Computed values

Crystal & System & Functional & Remark & Segregation energy from an interstitial site in bulk RhAl (negative if bound) (most stable site) [eV] \\
\hline
nitrogen atom occupying an interstitial hole at the Σ3 (112)[1$\bar{1}$0] symmetric tilt CSL boundary in CsCl-structure RhAl & one solute atom per 0.87 nm² & RPBE & not checked against measurements & -1.83 \\